SevenNet-0 (machine-learned potential) run on Ge4HfIr2Ni4Ti in I4mm finished: highest zone-centre vibration of the computed cell = 320.7 cm⁻¹
r²SCAN run on MnTiVS4 in Cm, (010) surface, 4.9 Å film (remark: doubtful) finished: surface energy = 0.73 J/m²